## an O vacancy near the interface of SiO2 on Si3N4, 0.2 Å into the amorphous Si3N4 from interface 1
TASK results
remark: one site in one model; one charge is only metastable; the defect moves or rebonds away from this site; the same calculation in HSE06 missed its lab check
transition level above valence band of amorphous Si3N4 (+1/0): -1.13 eV